Calculated properties

crystal & symmetry & functional & wavenumber of the lowest-lying optical phonon at the Brillouin zone centre (negative if imaginary) [cm⁻¹] \\
\hline
Zn3CdTe4 & Amm2 & DFT (PBEsol) & 10.69 \\
Ga$_{2}$NSb & Pmc2$_{1}$ & PET-OMat-S (machine-learned potential) & 54.36 \\